{"formula": "LiSr2TcN4", "sg": "P2_1/m, monoclinic", "xc": "r2SCAN", "electron effective mass me* at 10° from c [m₀]": 0.63, "me* along b [m₀]": 0.74, "me* at 10° from the (100) plane normal [m₀]": 1.8}
{"formula": "Sr3In2As4", "sg": "Pnnm, orthorhombic", "xc": "r2SCAN+rVV10", "electron m* (∥ c) [m₀]": 0.091, "electron effective mass along a [m₀]": 0.11, "me* along b [m₀]": 0.13}
{"formula": "TlCd2MnBr8", "sg": "P-1, triclinic", "xc": "r2SCAN+U+rVV10", "effective mass mn* for electrons 18° away from [1−11] [m₀]": 1.4, "effective mass mn* for electrons 11° away from [110] [m₀]": 6.0, "effective mass mn* for electrons 14° away from [1−1−1] [m₀]": 24}
{"formula": "Zr(C2O4)(OH)2", "sg": "C2/c, monoclinic", "xc": "r2SCAN", "effective mass mn* for electrons 9° away from [10−1] [m₀]": 1.9, "effective mass mn* for electrons 29° away from [101] [m₀]": 3.7, "me* along b [m₀]": 4.5}
{"formula": "Na2CeUTe4", "sg": "P2/m, monoclinic", "xc": "r2SCAN+rVV10", "effective electron mass at 18° to the a direction [m₀]": 3.0, "me* along b [m₀]": 3.4, "electron effective mass at 18° from the normal to the ab plane [m₀]": 4.4}
{"formula": "BaSO3", "sg": "P21/m", "xc": "r2SCAN", "effective mass mn* for electrons 12° away from [101] [m₀]": 0.84, "effective mass mn* for electrons 8° away from [10−1] [m₀]": 1.2, "me* along b [m₀]": 1.2}
{"formula": "NaLiPaTe3", "sg": "Cmcm", "xc": "r2SCAN+rVV10", "electron effective mass along a [m₀]": 2.6, "me* along b [m₀]": 10, "electron m* (∥ c) [m₀]": 23}
{"formula": "Na2SrBiH", "sg": "P4/mmm, tetragonal", "xc": "r2SCAN+rVV10", "in-plane (ab) electron effective mass [m₀]": 0.44, "electron m* (∥ c) [m₀]": 0.38}
{"formula": "Ca2CoNb2O8", "sg": "C2/c, monoclinic", "xc": "r2SCAN+U", "electron effective mass me* at 28° from c [m₀]": 4.2, "effective mass mn* for electrons 13° away from [101] [m₀]": 8.8, "me* along b [m₀]": 20}
{"formula": "SrUCl6", "sg": "R-3, rhombohedral", "xc": "r2SCAN+U", "in-plane (ab) electron effective mass [m₀]": 39, "electron m* (∥ c) [m₀]": 44}
{"formula": "KNdPdO3", "sg": "C2/m, monoclinic", "xc": "r2SCAN", "me* along b [m₀]": 0.18, "effective electron mass at 4° to the a direction [m₀]": 12, "electron effective mass at 4° from the normal to the ab plane [m₀]": 42}
{"formula": "LaBiZnFeO6", "sg": "Pc, monoclinic", "xc": "r2SCAN+U", "me* along b [m₀]": 1.7, "effective mass of electrons normal to the (100) plane [m₀]": 2.7, "electron m* (∥ c) [m₀]": 3.9}
{"formula": "BiCd4O(BO3)3", "sg": "Cm", "xc": "r2SCAN", "electron effective mass at 4° from the normal to the ab plane [m₀]": 0.64, "effective electron mass at 4° to the a direction [m₀]": 1.4, "me* along b [m₀]": 1.8}
{"formula": "Hf2ON2", "sg": "P1, triclinic", "xc": "r2SCAN", "effective mass mn* for electrons 8° away from [011] [m₀]": 0.60, "effective mass mn* for electrons 7° away from [101] [m₀]": 0.70, "effective mass mn* for electrons 10° away from [110] [m₀]": 0.83}
{"formula": "PrSmBr5", "sg": "P2_1/m, monoclinic", "xc": "r2SCAN+rVV10", "me* along b [m₀]": 0.82, "effective mass mn* for electrons 14° away from [101] [m₀]": 3.5, "effective mass mn* for electrons 15° away from [10−1] [m₀]": 13}
{"formula": "Sr2YMnO5", "sg": "Cmc21", "xc": "r2SCAN+U", "electron m* (∥ c) [m₀]": 2.1, "electron effective mass along a [m₀]": 3.1, "me* along b [m₀]": 13}
{"formula": "C10H20N6NiO8S2", "sg": "P-1, triclinic", "xc": "r2SCAN+rVV10", "electron effective mass along a [m₀]": 2.7, "electron effective mass me* at 16° from c [m₀]": 39}
{"formula": "Li2VWO6", "sg": "P1, triclinic", "xc": "r2SCAN+U", "effective mass mn* for electrons 8° away from [11−1] [m₀]": 2.4, "effective mass mn* for electrons 5° away from [1−1−1] [m₀]": 2.8, "effective mass mn* for electrons 13° away from [1−11] [m₀]": 5.1}
{"formula": "CaErO(BO3)", "sg": "Pnma", "xc": "r2SCAN", "me* along b [m₀]": 0.40, "electron m* (∥ c) [m₀]": 0.67, "electron effective mass along a [m₀]": 0.75}
{"formula": "Cs2NiU3O12", "sg": "R-3m, rhombohedral", "xc": "r2SCAN+U", "in-plane (ab) electron effective mass [m₀]": 34}
{"formula": "BaAg2SiTe2Se2", "sg": "C2, monoclinic", "xc": "r2SCAN+rVV10", "me* at 9° from the (100) plane normal [m₀]": 0.33, "electron effective mass me* at 9° from c [m₀]": 0.46, "me* along b [m₀]": 0.50}
{"formula": "LuAg3Cl6", "sg": "R-3", "xc": "r2SCAN+rVV10", "in-plane (ab) electron effective mass [m₀]": 0.36, "electron m* (∥ c) [m₀]": 0.38}
{"formula": "K2CoCl4", "sg": "P2_1/m, monoclinic", "xc": "r2SCAN+U+rVV10", "electron effective mass me* at 3° from c [m₀]": 27}
{"formula": "Rb2PbTeS", "sg": "P2_1/m, monoclinic", "xc": "r2SCAN+rVV10", "me* along b [m₀]": 0.16, "effective mass mn* for electrons 4° away from [101] [m₀]": 1.8, "effective mass mn* for electrons 9° away from [10−1] [m₀]": 5.9}